Calculated properties

- monoclinic Fe2Ni3 [C2/m], (2 0 -1) surface plane: DFT (r2SCAN) E_surf 2.49 J m⁻²
- tetragonal CdZnSn2Sb4 [I-4], H in an interstitial position: the study of a defect (r2SCAN+rVV10, against HSE06's band edges) energy of formation of the defect with the Fermi energy at the gap centre, in the growth limit that favours it 1.62 eV
- trigonal Nd2TeS2 [P-3m1]: hybrid DFT (HSE06) (remark: 4f levels left out) computed E_g 2.37 eV
- monoclinic HfTi5C3 [C2/m], (0 1 0) surface plane: DFT (r2SCAN) E_surf 2.49 J m⁻²
- hexagonal LuAlO3 [P6_3cm]: DFT (r2SCAN) density 7.43 g/cc, signed distance to the hull of all other phases (positive above) 62 meV/atom, cohesive energy 6.84 eV atom⁻¹ [experiment: LuAlO3 (Pnma): density = 8.4 g/cm³ (298 K, Ce-activated)]
- MgZrN2 [I41/amd], (001) surface: r2SCAN+rVV10 E_surf 1.53 J m⁻²
- L12 Pt3Cu [Pm-3m], (1 1 0) surface plane: r2SCAN+rVV10 E_surf 2.36 J m⁻²
- rhombohedral Hf2NiAl3 [R-3m], (10-11) surface plane: DFT (r2SCAN) (remark: on the Hf side of (10−11), C next to Al and Hf, O to Hf, at a higher saddle than the lowest, with the bond at 1.98 Å) TS energy for CO bond scission calculated with the r2SCAN meta-GGA -1.596 eV
- orthorhombic BiGa2Te3 [Immm], (0 1 0) surface plane: RPBE E_surf 0.06 J m⁻²
- Al2Te3 [Cc], (010) surface, atoms: as cut: r2SCAN+rVV10 ionisation energy I at the semilocal level 5.10 eV, electron affinity (semilocal DFT) 3.33 eV
- orthorhombic CuNi3O6 [Cmmm], (1 0 0) surface plane: RPBE OH adsorption energy using the revised PBE functional of Hammer, Hansen and Nørskov 0.36 eV, OOH adsorption energy using the revised PBE functional of Hammer, Hansen and Nørskov 3.45 eV, DFT-RPBE adsorption energy of OH relative to that of OOH -3.083 eV
- monoclinic Cr11Si24Te [C2], no spin: r2SCANh computed E_g 0.54 eV
- tetragonal Pd7SnP2 [I4/mmm], F in an interstitial position: DFT (r2SCAN) binding energy for single-F insertion 1.20 eV, change in cell volume induced by one extra fluorine atom 5.6 Å^3, change in total cell magnetisation on addition of one fluorine atom 0.00 μ_B
- hexagonal Sr3CoN3 [P6_3/m], (0001) surface plane: DFT (r2SCAN) E_surf 0.72 J m⁻²
- tetragonal LiInSnSe4 [I-4], (1 0 0) surface plane: band alignment (HSE06, as a correction to r2SCAN+rVV10) (remark: about 0.4 eV less on a face of like energy) VBM offset below the O₂/H₂O redox level at pH 7 (HSE06) 1.79 eV
- orthorhombic Sr2Bi2O5 [Pnma]: DFT (r2SCAN) bulk modulus K 50 GPa
- tetragonal BaAgTeF [P4/nmm], (1 0 2) surface plane: r2SCAN+rVV10 VBM depth below vacuum 3.88 eV
- Ca3Bi2O [Cmcm], (130) surface: DFT (r2SCAN) r2SCAN molecular adsorption energy of H2 -0.09 eV
- tetragonal Ba3In2O5F2 [I4/mmm]: HSE06 with spin-orbit coupling where it matters, at 300 K electron density-of-states effective mass (HSE06) 0.40 mₑ
- triclinic BC18O2F15 [P-1]: r2SCAN+rVV10 bulk modulus K 13 GPa
- GeSiSe3 [C2/m]: r2SCAN+D4 interlayer sliding barrier 2.01 meV Å⁻²
- hexagonal CaPd4Ga6 [P-6m2], (30-31) surface plane: DFT (r2SCAN) E_surf 1.03 J m⁻²
- rhombohedral Mg8Sc15IrO32 [R-3m]: r2SCAN0 density 3.98 g/cc, signed distance to the hull of all other phases (positive above) 45 meV/atom
- rhombohedral HfBr [R-3m]: r2SCAN+rVV10 shear modulus 18 GPa, tensile modulus 48 GPa